Relaxed structures from a DFT study of Fe on Ge's site at the 30° Shockley partial in Ge (Fd-3m)

They can include metastable forms and reference structures, such as a clean host or a free molecule. Learned potentials proposed many of the starting structures, and made any amorphous part.

The defect in the dipole's cell (FeGe575, charge +2, net moment 2 μB), relaxed in r2SCAN:
576
Lattice="21.4749 -19.7064 0.976 20.3655 19.7064 -0.8394 0 0 16.0607" pbc="T T T"
Ge 12.512 9.423 -0.333
Ge 28.775 10.243 -0.289
Ge 17.222 6.146 -0.163
Ge 26.495 6.963 -0.185
Ge 19.522 9.419 -0.155
Ge 26.47 9.413 -0.201
Ge 14.846 10.249 -0.227
Ge 21.842 10.233 -0.152
Ge 14.866 12.728 -0.214
Ge 24.165 13.513 -0.154
Ge 17.28 3.686 -0.089
Ge 24.248 3.683 -0.068
Ge 24.189 6.139 -0.132
Ge 19.544 6.958 -0.134
Ge 21.85 12.694 -0.125
Ge 17.209 13.524 -0.141
Ge 17.265 15.988 -0.069
Ge 24.205 15.972 -0.085
Ge 21.945 2.861 -0.044
Ge 19.606 16.81 -0.043
Ge 19.761 -0.415 0.093
Ge 15.204 0.405 0.079
Ge 22.066 0.403 0.075
Ge 19.897 -2.873 0.201
Ge 12.937 -0.429 0.156
Ge 12.972 -2.901 0.287
Ge 26.889 -2.875 0.294
Ge 29.33 -6.956 0.443
Ge 10.748 -6.303 0.455
Ge 31.663 -6.107 0.548
Ge 10.741 -3.895 0.455
Ge 31.667 -3.616 0.499
Ge 8.411 -7.028 0.575
Ge 6.141 -2.894 0.691
Ge 34.029 -2.828 0.865
Ge 6.208 -0.408 0.865
Ge 3.95 0.431 0.962
Ge 41.254 -0.42 1.076
Ge 38.951 0.417 1.119
Ge 4.233 2.888 1.198
Ge 34.223 -0.37 1.293
Ge 6.601 3.688 1.278
Ge 6.649 6.156 1.371
Ge 34.549 3.765 1.479
Ge 34.58 6.203 1.535
Ge 8.998 6.939 1.585
Ge 11.347 10.264 1.649
Ge 32.242 2.998 1.712
Ge 13.71 6.138 1.75
Ge 29.956 7.005 1.672
Ge 29.943 9.447 1.692
Ge 9.601 -0.652 1.79
Ge 11.435 2.811 1.754
Ge 13.756 3.671 1.836
Ge 27.663 6.159 1.816
Ge 16.038 6.962 1.825
Ge 16.023 9.43 1.796
Ge 18.353 10.239 1.846
Ge 25.311 10.228 1.815
Ge 25.311 12.679 1.837
Ge 18.458 2.864 1.944
Ge 25.414 2.867 1.946
Ge 27.704 3.706 1.879
Ge 20.711 6.138 1.885
Ge 23.025 6.954 1.875
Ge 22.999 9.411 1.855
Ge 18.369 12.703 1.871
Ge 20.695 13.518 1.888
Ge 23.071 16.808 1.941
Ge 20.773 3.679 1.952
Ge 20.748 15.979 1.96
Ge 16.294 -0.418 2.139
Ge 23.243 -0.418 2.092
Ge 30.067 -0.399 2.084
Ge 11.751 0.384 2.136
Ge 18.598 0.407 2.1
Ge 25.536 0.41 2.07
Ge 18.751 -16.822 2.178
Ge 21.076 -15.992 2.159
Ge 21.135 -13.531 2.247
Ge 21.072 -3.69 2.221
Ge 16.427 -2.877 2.23
Ge 23.385 -2.874 2.232
Ge 16.522 -12.692 2.301
Ge 23.462 -12.712 2.264
Ge 16.526 -10.24 2.333
Ge 23.481 -10.248 2.302
Ge 18.838 -9.422 2.295
Ge 18.816 -6.965 2.285
Ge 25.8 -6.971 2.335
Ge 14.176 -6.167 2.346
Ge 21.129 -6.149 2.278
Ge 14.131 -3.71 2.293
Ge 28.087 -3.687 2.344
Ge 25.81 -9.436 2.352
Ge 28.128 -6.152 2.42
Ge 9.582 -3.009 2.429
Ge 30.406 -2.827 2.428
Ge 32.222 0.642 2.362
Ge 30.493 -10.282 2.519
Ge 11.897 -9.464 2.452
Ge 11.883 -7.023 2.475
Ge 32.843 -6.958 2.584
Ge 7.254 -6.219 2.601
Ge 7.276 -3.779 2.647
Ge 35.188 -6.163 2.771
Ge 35.237 -3.696 2.849
Ge 7.577 0.376 2.795
Ge 37.603 -2.896 2.929
Ge 2.825 -0.424 2.954
Ge 0.536 0.417 3.004
Ge 37.88 -0.436 3.14
Ge 35.622 0.406 3.211
Ge 7.8 2.824 3.269
Ge 35.695 2.887 3.428
Ge 10.175 6.08 3.628
Ge 33.429 7.013 3.561
Ge 10.172 3.583 3.687
Ge 31.099 3.886 3.689
Ge 31.092 6.292 3.693
Ge 12.51 6.936 3.731
Ge 12.513 9.421 3.685
Ge 28.787 10.241 3.728
Ge 26.502 6.971 3.829
Ge 26.476 9.423 3.815
Ge 14.85 10.237 3.795
Ge 14.874 12.708 3.815
Ge 14.95 2.856 3.889
Ge 28.869 2.893 3.882
Ge 17.273 3.681 3.93
Ge 24.252 3.683 3.949
Ge 17.214 6.145 3.854
Ge 24.196 6.141 3.883
Ge 19.539 6.956 3.883
Ge 19.52 9.419 3.86
Ge 21.841 10.234 3.864
Ge 21.854 12.697 3.888
Ge 17.211 13.516 3.883
Ge 24.174 13.516 3.859
Ge 24.222 15.976 3.925
Ge 21.949 2.863 3.973
Ge 17.271 15.978 3.963
Ge 19.606 16.807 3.983
Ge 19.795 -0.412 4.107
Ge 26.645 -0.415 4.12
Ge 15.084 0.402 4.129
Ge 22.093 0.407 4.095
Ge 28.909 0.423 4.066
Ge 22.218 -16.818 4.161
Ge 17.631 -15.981 4.21
Ge 24.556 -15.989 4.186
Ge 17.598 -3.693 4.24
Ge 19.903 -2.87 4.217
Ge 12.772 -0.453 4.234
Ge 17.672 -13.523 4.29
Ge 24.621 -13.526 4.276
Ge 19.987 -12.703 4.263
Ge 26.96 -12.716 4.343
Ge 19.997 -10.242 4.3
Ge 15.37 -9.422 4.349
Ge 22.317 -9.428 4.306
Ge 15.348 -6.971 4.343
Ge 22.298 -6.967 4.295
Ge 24.619 -6.156 4.326
Ge 17.655 -6.15 4.294
Ge 24.566 -3.695 4.263
Ge 12.974 -2.902 4.309
Ge 26.881 -2.866 4.31
Ge 13.069 -10.262 4.43
Ge 26.988 -10.245 4.373
Ge 29.327 -9.434 4.497
Ge 29.337 -6.951 4.452
Ge 10.702 -6.173 4.479
Ge 31.674 -6.097 4.55
Ge 10.684 -3.709 4.487
Ge 31.687 -3.603 4.493
Ge 8.406 -7.018 4.593
Ge 6.184 -2.929 4.699
Ge 6.396 -0.459 4.814
Ge 34.08 -2.858 4.855
Ge 4.09 0.407 4.927
Ge 32.317 0.637 4.93
Ge 41.241 -0.427 5.141
Ge 34.462 -0.424 5.199
Ge 38.962 0.417 5.2
Ge 4.253 2.876 5.201
Ge 6.614 3.679 5.273
Ge 6.657 6.15 5.375
Ge 34.59 3.779 5.457
Ge 34.596 6.215 5.541
Ge 32.297 2.992 5.589
Ge 9.002 6.938 5.594
Ge 29.951 7.027 5.735
Ge 29.942 9.461 5.732
Ge 11.345 10.271 5.663
Ge 11.403 2.794 5.785
Ge 13.699 6.125 5.771
Ge 27.661 6.162 5.834
Ge 16.03 6.953 5.846
Ge 16.022 9.421 5.818
Ge 25.31 10.227 5.832
Ge 13.737 3.653 5.857
Ge 27.708 3.707 5.884
Ge 20.713 6.141 5.9
Ge 23.027 6.953 5.889
Ge 22.998 9.411 5.87
Ge 18.353 10.231 5.864
Ge 18.374 12.695 5.889
Ge 25.305 12.677 5.859
Ge 20.7 13.516 5.903
Ge 30.29 -0.358 5.98
Ge 18.463 2.867 5.959
Ge 25.417 2.867 5.966
Ge 20.775 3.681 5.967
Ge 20.758 15.977 5.976
Ge 23.083 16.808 5.952
Ge 16.331 -0.418 6.112
Ge 23.238 -0.416 6.137
Ge 18.625 0.411 6.094
Ge 25.533 0.411 6.126
Ge 18.76 -16.816 6.201
Ge 21.081 -15.984 6.182
Ge 21.073 -3.687 6.239
Ge 16.432 -2.875 6.239
Ge 21.138 -13.523 6.265
Ge 16.535 -12.682 6.31
Ge 23.463 -12.702 6.283
Ge 16.532 -10.231 6.347
Ge 23.487 -10.238 6.318
Ge 18.843 -9.417 6.313
Ge 18.817 -6.961 6.305
Ge 25.813 -6.957 6.348
Ge 21.131 -6.146 6.296
Ge 14.138 -3.711 6.315
Ge 28.113 -3.661 6.349
Ge 23.387 -2.873 6.251
Ge 11.578 0.358 6.257
Ge 11.898 -9.46 6.441
Ge 25.817 -9.425 6.368
Ge 11.888 -7.024 6.44
Ge 14.182 -6.166 6.355
Ge 28.145 -6.134 6.428
Ge 30.446 -2.799 6.422
Ge 30.494 -10.282 6.531
Ge 32.837 -6.949 6.6
Ge 7.248 -6.229 6.63
Ge 9.549 -2.999 6.577
Ge 7.255 -3.79 6.701
Ge 35.186 -6.169 6.791
Ge 35.237 -3.705 6.871
Ge 2.897 -0.423 6.924
Ge 7.39 0.414 6.917
Ge 37.593 -2.89 6.951
Ge 0.609 0.418 6.993
Ge 9.53 -0.646 7.25
Ge 37.791 -0.422 7.189
Ge 35.513 0.454 7.257
Ge 7.764 2.847 7.303
Ge 35.671 2.919 7.447
Ge 10.166 6.086 7.647
Ge 33.439 7.017 7.571
Ge 10.153 3.592 7.709
Ge 31.164 3.724 7.663
Ge 31.142 6.176 7.688
Ge 12.503 6.94 7.747
Ge 12.511 9.425 7.699
Ge 26.496 6.966 7.846
Ge 26.471 9.415 7.831
Ge 14.848 10.241 7.815
Ge 28.778 10.238 7.756
Ge 14.871 12.715 7.837
Ge 14.963 2.855 7.902
Ge 28.882 2.903 7.886
Ge 17.279 3.687 7.944
Ge 17.221 6.148 7.87
Ge 24.191 6.139 7.902
Ge 19.543 6.959 7.899
Ge 19.521 9.42 7.878
Ge 21.841 10.234 7.881
Ge 21.849 12.695 7.908
Ge 17.213 13.517 7.896
Ge 24.164 13.514 7.879
Ge 24.203 15.973 7.948
Ge 29.116 0.461 8.015
Ge 21.947 2.862 7.99
Ge 24.251 3.681 7.965
Ge 17.274 15.979 7.976
Ge 19.614 16.809 7.996
Ge 19.769 -0.411 8.139
Ge 26.802 -0.404 8.105
Ge 15.2 0.405 8.112
Ge 22.079 0.405 8.131
Ge 22.234 -16.816 8.173
Ge 17.624 -15.981 8.228
Ge 24.571 -15.99 8.192
Ge 19.9 -2.869 8.235
Ge 12.934 -0.429 8.188
Ge 17.67 -13.521 8.307
Ge 24.628 -13.526 8.285
Ge 19.986 -12.702 8.281
Ge 20.002 -10.24 8.316
Ge 22.322 -9.422 8.322
Ge 22.308 -6.96 8.309
Ge 17.647 -6.147 8.311
Ge 24.632 -6.145 8.34
Ge 17.594 -3.688 8.257
Ge 24.584 -3.682 8.275
Ge 12.971 -2.901 8.319
Ge 26.909 -2.861 8.322
Ge 26.968 -12.722 8.353
Ge 13.055 -10.243 8.444
Ge 26.991 -10.248 8.386
Ge 15.367 -9.425 8.365
Ge 15.339 -6.973 8.361
Ge 29.328 -9.433 8.51
Ge 29.335 -6.948 8.466
Ge 10.748 -6.303 8.488
Ge 10.74 -3.895 8.487
Ge 31.674 -3.587 8.513
Ge 8.413 -7.032 8.616
Ge 31.667 -6.086 8.568
Ge 6.14 -2.895 8.724
Ge 34.061 -2.859 8.868
Ge 6.203 -0.408 8.899
Ge 3.944 0.43 8.998
Ge 41.291 -0.425 9.129
Ge 34.387 -0.425 9.239
Ge 39.004 0.415 9.186
Ge 4.232 2.888 9.23
Ge 6.601 3.689 9.309
Ge 6.649 6.157 9.402
Ge 34.58 3.775 9.498
Ge 34.595 6.211 9.557
Ge 8.997 6.941 9.614
Ge 32.285 2.986 9.687
Ge 29.977 6.973 9.722
Ge 29.953 9.424 9.737
Ge 11.344 10.274 9.678
Ge 9.598 -0.652 9.819
Ge 11.434 2.812 9.785
Ge 13.709 6.139 9.781
Ge 27.67 6.159 9.842
Ge 16.024 9.428 9.836
Ge 25.312 10.226 9.847
Ge 13.754 3.672 9.867
Ge 27.715 3.708 9.896
Ge 20.711 6.139 9.917
Ge 16.037 6.962 9.86
Ge 23.025 6.954 9.906
Ge 23 9.411 9.886
Ge 18.353 10.239 9.881
Ge 18.369 12.703 9.909
Ge 25.311 12.678 9.869
Ge 20.695 13.518 9.923
Ge 18.459 2.865 9.976
Ge 25.43 2.865 9.974
Ge 20.773 3.68 9.984
Ge 20.749 15.979 10
Ge 23.071 16.808 9.977
Ge 23.31 -0.409 10.134
Ge 30.214 -0.367 10.117
Ge 18.593 0.408 10.134
Ge 25.635 0.413 10.117
Ge 18.763 -16.818 10.214
Ge 21.084 -15.987 10.194
Ge 16.291 -0.419 10.171
Ge 11.747 0.384 10.166
Ge 32.439 0.626 10.211
Ge 21.14 -13.526 10.28
Ge 16.534 -12.684 10.33
Ge 23.466 -12.707 10.296
Ge 23.487 -10.242 10.333
Ge 18.844 -9.416 10.326
Ge 18.823 -6.959 10.316
Ge 21.138 -6.142 10.308
Ge 14.131 -3.712 10.324
Ge 21.084 -3.682 10.252
Ge 16.425 -2.877 10.262
Ge 23.402 -2.867 10.263
Ge 16.533 -10.233 10.362
Ge 25.816 -9.429 10.382
Ge 25.81 -6.961 10.364
Ge 14.175 -6.168 10.378
Ge 28.14 -6.142 10.446
Ge 28.112 -3.673 10.368
Ge 30.492 -10.278 10.548
Ge 11.899 -9.466 10.484
Ge 11.883 -7.025 10.508
Ge 9.581 -3.009 10.46
Ge 30.436 -2.816 10.471
Ge 32.835 -6.942 10.615
Ge 7.254 -6.219 10.636
Ge 7.276 -3.779 10.68
Ge 35.18 -6.149 10.812
Ge 7.576 0.378 10.825
Ge 35.219 -3.674 10.895
Ge 37.596 -2.892 10.963
Ge 2.828 -0.425 10.998
Ge 0.54 0.416 11.059
Ge 37.881 -0.436 11.19
Ge 35.612 0.391 11.258
Ge 7.801 2.825 11.3
Ge 35.688 2.872 11.457
Ge 33.435 6.998 11.59
Ge 10.172 3.585 11.718
Ge 31.146 3.777 11.728
Ge 10.175 6.082 11.658
Ge 31.124 6.217 11.74
Ge 12.511 9.426 11.713
Ge 12.509 6.94 11.76
Ge 26.477 9.417 11.845
Ge 14.845 10.246 11.83
Ge 28.79 10.23 11.761
Ge 14.949 2.855 11.918
Ge 28.872 2.909 11.904
Ge 17.214 6.143 11.885
Ge 24.2 6.139 11.911
Ge 19.538 6.956 11.914
Ge 26.507 6.964 11.859
Ge 19.52 9.418 11.891
Ge 21.841 10.234 11.894
Ge 14.863 12.722 11.852
Ge 21.855 12.696 11.92
Ge 17.204 13.522 11.917
Ge 24.174 13.515 11.891
Ge 21.956 2.863 12.001
Ge 17.272 3.68 11.96
Ge 24.261 3.681 11.976
Ge 17.256 15.985 12
Ge 24.225 15.976 11.957
Ge 19.595 16.807 12.018
Ge 19.804 -0.413 12.129
Ge 22.107 0.407 12.113
Ge 22.218 -16.817 12.198
Ge 17.622 -15.984 12.241
Ge 24.556 -15.989 12.22
Ge 19.905 -2.871 12.245
Ge 26.791 -0.408 12.18
Ge 15.078 0.401 12.158
Ge 29.105 0.469 12.165
Ge 17.67 -13.527 12.322
Ge 24.62 -13.526 12.308
Ge 19.986 -12.702 12.295
Ge 19.999 -10.241 12.331
Ge 22.32 -9.422 12.336
Ge 22.306 -6.96 12.325
Ge 17.655 -6.153 12.323
Ge 17.599 -3.695 12.269
Ge 24.587 -3.681 12.293
Ge 12.973 -2.903 12.34
Ge 26.918 -2.866 12.347
Ge 12.768 -0.454 12.263
Ge 26.959 -12.716 12.375
Ge 26.986 -10.246 12.404
Ge 15.368 -9.43 12.38
Ge 15.348 -6.977 12.374
Ge 24.632 -6.145 12.357
Ge 13.068 -10.272 12.461
Ge 29.323 -9.437 12.528
Ge 29.329 -6.954 12.484
Ge 10.701 -6.176 12.51
Ge 10.684 -3.711 12.518
Ge 31.665 -3.61 12.548
Ge 8.408 -7.025 12.626
Ge 31.659 -6.101 12.589
Fe 31.877 0.591 12.596
Ge 6.184 -2.925 12.73
Ge 6.401 -0.458 12.846
Ge 34.007 -2.778 12.863
Ge 4.096 0.408 12.963
Ge 34.11 -0.258 13.106
Ge 41.216 -0.427 13.19
Ge 4.255 2.877 13.234
Ge 38.926 0.418 13.256
Ge 6.616 3.68 13.304
Ge 6.658 6.151 13.406
Ge 34.512 3.705 13.485
Ge 34.564 6.166 13.574
Ge 9.003 6.939 13.624
Ge 32.256 2.737 13.666
Ge 11.345 10.271 13.694
Ge 11.404 2.794 13.815
Ge 13.699 6.126 13.799
Ge 29.962 6.991 13.762
Ge 16.021 9.421 13.846
Ge 29.947 9.437 13.759
Ge 13.737 3.654 13.886
Ge 27.715 3.702 13.925
Ge 20.714 6.139 13.927
Ge 27.662 6.155 13.866
Ge 16.03 6.953 13.875
Ge 23.028 6.953 13.916
Ge 22.999 9.409 13.899
Ge 18.352 10.233 13.894
Ge 25.31 10.223 13.861
Ge 18.372 12.697 13.918
Ge 25.306 12.674 13.888
Ge 20.699 13.516 13.933
Ge 18.464 2.864 13.986
Ge 25.423 2.868 13.996
Ge 20.776 3.68 13.994
Ge 20.757 15.977 14.005
Ge 23.082 16.808 13.981
Ge 16.329 -0.42 14.136
Ge 23.252 -0.419 14.146
Ge 18.622 0.408 14.113
Ge 25.553 0.411 14.134
Ge 18.746 -16.817 14.236
Ge 21.071 -15.985 14.215
Ge 21.134 -13.524 14.298
Ge 16.511 -12.715 14.343
Ge 23.461 -12.702 14.314
Ge 23.485 -10.238 14.349
Ge 18.832 -9.431 14.343
Ge 18.812 -6.971 14.334
Ge 21.128 -6.152 14.325
Ge 14.137 -3.714 14.344
Ge 21.073 -3.691 14.267
Ge 16.43 -2.878 14.267
Ge 23.389 -2.876 14.277
Ge 30.462 -0.29 14.267
Ge 11.58 0.359 14.288
Ge 16.518 -10.254 14.378
Ge 25.817 -9.424 14.399
Ge 25.814 -6.955 14.382
Ge 14.18 -6.171 14.385
Ge 28.125 -3.657 14.395
Ge 11.898 -9.47 14.47
Ge 11.887 -7.03 14.47
Ge 28.149 -6.134 14.466
Ge 30.457 -2.783 14.498
Ge 30.493 -10.281 14.562
Ge 32.83 -6.949 14.632
Ge 9.55 -2.998 14.607
Ge 7.247 -6.225 14.655
Ge 7.255 -3.787 14.728
Ge 35.162 -6.123 14.812
Ge 35.188 -3.634 14.889
Ge 7.396 0.416 14.947
Ge 37.558 -2.873 14.978
Ge 2.895 -0.424 14.954
Ge 0.605 0.418 15.024
Ge 37.64 -0.398 15.2
Ge 9.533 -0.646 15.281
Ge 35.29 0.462 15.259
Ge 7.766 2.848 15.333
Ge 35.63 2.909 15.486
Ge 33.424 6.996 15.604
Ge 10.155 3.592 15.739
Ge 31.161 3.672 15.698
Ge 10.167 6.087 15.677
Ge 31.133 6.145 15.729
Ge 12.505 6.939 15.777
Ge 14.964 2.855 15.93
Ge 28.868 2.888 15.938
Ge 26.719 -0.424 16.149
Ge 29.004 0.432 16.081
Ge 22.231 -16.817 16.202
Ge 24.568 -15.99 16.222
Ge 17.594 -15.992 16.26
Ge 17.655 -13.532 16.339
Ge 24.626 -13.528 16.315
Ge 19.974 -12.71 16.311
Ge 19.993 -10.248 16.347
Ge 22.299 -6.969 16.34
Ge 17.644 -6.153 16.34
Ge 17.591 -3.693 16.285
Ge 24.568 -3.695 16.307
Ge 26.966 -12.724 16.384
Ge 26.988 -10.252 16.417
Ge 15.36 -9.436 16.395
Ge 22.314 -9.43 16.352
Ge 15.336 -6.98 16.39
Ge 24.622 -6.155 16.371
Ge 13.05 -10.256 16.474
Ge 29.325 -9.439 16.543
